Calculated properties

## δ-AlLiO2(110) slab, 5.5 Å slab
LAK results
CBM depth below vacuum: 1.82 eV

## HgK2SeTe(010) slab (space group P2_1/m), 9.1 Å slab
hybrid DFT (HSE06) results
CBM depth below vacuum: 2.52 eV

## Cd3MgS2Se2(11-20) slab (space group R3m), 6.3 Å slab
hybrid DFT (HSE06) results
CBM depth below vacuum: 3.60 eV

## CdSiN2(110) slab (space group I-42d), 13.5 Å slab
DFT-PBEsol results
CBM depth below vacuum: 4.19 eV

## HgMgS2(010) slab (space group Pmc2_1), 14.0 Å slab
DFT (r2SCAN) results
CBM depth below vacuum: 4.64 eV

## SrSiAs2(110) slab (space group I-42d), 12.6 Å slab
DFT (LDA) results
CBM depth below vacuum: 3.30 eV

## MgCdZn3Te5, (010) film, about 9 Å thick (on the ordered crystal's own axes), with S for the outermost Te
DFT-PBEsol results
CBM depth below vacuum: 4.03 eV

## Bi2SSe2(100) slab (space group Pnma), 11.5 Å slab
r²SCAN+D3(BJ)+SOC results
CBM depth below vacuum: 4.63 eV

## In4PAs3 (space group Pmn21), (100) surface, 4.3 Å film
DFT (r2SCAN) results
CBM depth below vacuum: 3.47 eV

## OsBa2H6(111) slab (space group Fm-3m), 18.4 Å slab
rVV10 results
CBM depth below vacuum: 1.29 eV

## Tl2SrO2 (space group R-3m), sheet, 2-layer stack
vdW-DF-cx results
CBM depth below vacuum: 2.86 eV

## CdAuRbS2(001) slab (space group Pcca), 7.0 Å slab
DFT (r2SCAN) results
CBM depth below vacuum: 2.59 eV

## CdCa2I6 (space group P-31m), sheet, 4-layer stack
TASK results
remark: doubtful: the result may owe much to the strain of another method's geometry
CBM depth below vacuum: 3.23 eV

## Y2Ge3N4O3, (100) film, ca. 8 Å thick, in the ordered crystal's own setting, outermost N sites occupied by P
hybrid DFT (HSE06) results
CBM depth below vacuum: 5.04 eV

## TiP2O6F2 (space group P-3m1), sheet, 3-layer stack
HSE06+D3 results
CBM depth below vacuum: 4.93 eV

## In3P2As(100) slab (space group Pmn2_1), 8.4 Å slab
TASK results
CBM depth below vacuum: 3.30 eV

## ZrLi2O3(100) slab (space group Cmmm), 10.5 Å slab
DFT (LDA) results
CBM depth below vacuum: 2.78 eV

## NbAlO4(110) slab (space group C2/c), 8.6 Å slab
DFT-PBEsol results
CBM depth below vacuum: 4.08 eV

## ZnAgPO4(100) slab (space group I-4), 7.7 Å slab
r²SCAN+rVV10 results
CBM depth below vacuum: 4.59 eV

## Cu2LiKCl4(100) slab (space group I222), 12.7 Å slab
HISS results
CBM depth below vacuum: 2.38 eV

## PtTe2 (space group P63mc), sheet, 2 layers
HSE06+D3(BJ) results
remark: doubtful
CBM depth below vacuum: 4.19 eV

## MoWSeTe3 (space group Pmn2_1), sheet, 1L nanosheet
hybrid DFT (HSE06) results
remark: doubtful
CBM depth below vacuum: 3.82 eV

## Rb3BAs2(110) slab (space group C2/c), 19.5 Å slab
hybrid DFT (HSE06) results
CBM depth below vacuum: 1.29 eV

## Sr5N2Se2(100) slab (space group C2/m), 11.5 Å slab
vdW-DF-cx results
CBM depth below vacuum: 1.89 eV